First-principles data

When a C atom (in a molecule with no bond to the surface; bonded to 3 C) of intact adsorbed benzaldehyde on α-cristobalite SiO2(101) surface with 4.9 single silanol groups per nm² (coverage 0.61 × 10¹⁴ cm⁻²) is calculated with PBEsol ΔSCF on r²SCAN+rVV10 geometries (remark: its lab check passed, but had no case like this), the core-level C 1s binding energy (from the vacuum level of the adsorbate-free surface, calibrated to one measured line) is 290.89 eV.